Calculated properties

Compound, System, Method, Remark, Result
aqueous reaction Si(NH2)3(N(SiH3)2) + H3PO4 → Si(NH2)3(OP(O)(OH)2) + SiH3(NHSiH3), "non-ionized species at 1 mol·L⁻¹ in pure water, solvent not modeled explicitly", PBE0-D3(BJ)/SMD//B3LYP-D4, checked against only a few measurements, ΔG at 25 °C -75.7 kJ mol⁻¹
the aqueous reaction H3PO4 + Zn(OH)(OIn(OH)2(H2O))(H2O)2 → P(O)(OH)2(OIn(OH)2(H2O)) + Zn(OH)2(H2O)2, "undissociated molecules at 1 mol/L in pure water, no explicit solvent", ωB97M-V/C-PCM//B3LYP-D4, checked against only a few measurements, ΔG at 25 °C 41.9 kJ mol⁻¹
reaction of Si(OH)(NH2)2(NHSiH3) with H2SO4 in aqueous solution to form SiH3(NH2) and Si(OH)(NH2)2(OS(O)2(OH)), "non-ionized species at 1 mol·L⁻¹ in pure water, solvent not modeled explicitly", LC-ωPBE-D3(BJ)/SMD//B3LYP-D4, checked against only a few measurements, ΔG at 25 °C -105.2 kJ mol⁻¹
the aqueous reaction HCl + W(O)2(OH)(OW(O)2(OH)) → W(O)2Cl(OH) + W(O)2(OH)2, "undissociated molecules at 1 mol/L in pure water, no explicit solvent", r²SCAN-D4/SMD//B3LYP-D4, checked against only a few measurements, ΔG at 25 °C -5.7 kJ mol⁻¹
conversion of HF and Ga(OH)2(PH2)(H2O) to PH3 and GaF(OH)2(H2O) in an aqueous medium, "non-ionized species at 1 mol·L⁻¹ in pure water, solvent not modeled explicitly", r²SCAN-D4/SMD//B3LYP-D4, checked against only a few measurements; the continuum hydrates HF too weakly, ΔG at 25 °C -60.1 kJ mol⁻¹
aqueous reaction CH3COOH + Al(OH)2(OAl(OH)2(H2O))(H2O) → Al(OH)2(OC(O)(CH3))(H2O) + Al(OH)3(H2O), "non-ionized species at 1 mol·L⁻¹ in pure water, solvent not modeled explicitly", ωB97M-V/C-PCM//B3LYP-D4, checked against only a few measurements, ΔG at 25 °C 32.4 kJ mol⁻¹
conversion of SiHF(GeH3)2 and H2O to SiHF(OH)(GeH3) and GeH4 in an aqueous medium, "non-ionized species at 1 mol·L⁻¹ in pure water, solvent not modeled explicitly", LC-ωPBE-D3(BJ)/SMD//B3LYP-D4, checked against only a few measurements, ΔG at 25 °C -88.2 kJ mol⁻¹
aqueous reaction HF + [Si(OH)3(OB(OH)3)]⁻ → [B(OH)4]⁻ + SiF(OH)3, "non-ionized species at 1 mol·L⁻¹ in pure water, solvent not modeled explicitly", ωB97M-V/C-PCM//B3LYP-D4, "ωB97M-V favors borates' fluorination far too much, to judge by measurements; continuum solvation is poor at so high a charge", ΔG at 25 °C -12.1 kJ mol⁻¹
conversion of H2O2 and SiH(OH)(GeH3)2 to H2O and SiH(OH)(GeH3)(OGeH3) in an aqueous medium, "non-ionized species at 1 mol·L⁻¹ in pure water, solvent not modeled explicitly", r²SCAN-D4/SMD//B3LYP-D4, checked against only a few measurements, ΔG at 25 °C -444.5 kJ mol⁻¹
conversion of CH3C(O)OOH and Si(OH)3(CH2SiH3) to CH3COOH and Si(OH)3(OCH2SiH3) in an aqueous medium, "non-ionized species at 1 mol·L⁻¹ in pure water, solvent not modeled explicitly", ωB97M-V/C-PCM//B3LYP-D4, checked against only a few measurements, ΔG at 25 °C -310.1 kJ mol⁻¹
reaction of H3PO4 with GeCl(OH)3 in aqueous solution to form HCl and P(O)(OH)2(OGe(OH)3), "non-ionized species at 1 mol·L⁻¹ in pure water, solvent not modeled explicitly", ωB97M-V/C-PCM//B3LYP-D4, checked against only a few measurements, ΔG at 25 °C 29.5 kJ mol⁻¹
conversion of HF and Si(OH)3(CH2OH) to CH3OH and SiF(OH)3 in an aqueous medium, "non-ionized species at 1 mol·L⁻¹ in pure water, solvent not modeled explicitly", LC-ωPBE-D3(BJ)/SMD//B3LYP-D4, checked against only a few measurements; the continuum hydrates HF too weakly, ΔG at 25 °C -147.7 kJ mol⁻¹
conversion of SiH2F(SiH3) and H2O to HF and SiH2(OH)(SiH3) in an aqueous medium, "non-ionized species at 1 mol·L⁻¹ in pure water, solvent not modeled explicitly", ωB97M-V/SMD//B3LYP-D4, checked against only a few measurements; the continuum hydrates HF too weakly, ΔG at 25 °C 32.1 kJ mol⁻¹; electronic energy of reaction 41.1 kJ mol⁻¹
the aqueous reaction HF + SiH2F(GeH3) → SiHF2(GeH3) + H2, "undissociated molecules at 1 mol/L in pure water, no explicit solvent", DLPNO-CCSD(T)/CBS//B3LYP-D4 plus ωB97M-V/SMD solvation, checked against only a few measurements; the continuum hydrates HF too weakly, ΔG at 25 °C -109.0 kJ mol⁻¹
conversion of HF and Si(OH)3(NHSiF3) to SiF4 and Si(OH)3(NH2) in an aqueous medium, "non-ionized species at 1 mol·L⁻¹ in pure water, solvent not modeled explicitly", DLPNO-CCSD(T)/CBS//B3LYP-D4 plus ωB97M-V/SMD solvation, checked against only a few measurements; the continuum hydrates HF too weakly, ΔG at 25 °C -46.7 kJ mol⁻¹
CH3COOH(aq) + Ge(OH)3(OSiH3)(aq) → Ge(OH)3(OC(O)(CH3))(aq) + SiH3(OH)(aq), "non-ionized species at 1 mol·L⁻¹ in pure water, solvent not modeled explicitly", ωB97M-V/SMD//B3LYP-D4, checked against only a few measurements, ΔG at 25 °C 12.0 kJ mol⁻¹; electronic energy of reaction 10.7 kJ mol⁻¹